formula  space group  case  method  Al–neighbour distance averaged over the 3 closest atoms [Å]
Ag2AlFeCl6I2  P1  1 + 1 superlattice  r2SCAN  2.149